According to r²SCAN+rVV10//rev-vdW-DF2, the reaction CHC(O)CHCC* + O* → CCCHC(C)O* + OH* on Rh(100) (remark: the same calculation in rev-vdW-DF2 missed its lab check) has an activation barrier with respect to the separately adsorbed reactants of 1.03 eV.
According to r²SCAN+rVV10//rev-vdW-DF2, the surface reaction CH3CH* + O* ⟶ CH3C* + OH* on the Ir(100) slab (remark: the same calculation in rev-vdW-DF2 missed its lab check; a lower minimum lies just before the saddle) has an activation barrier with respect to the separately adsorbed reactants of 0.41 eV.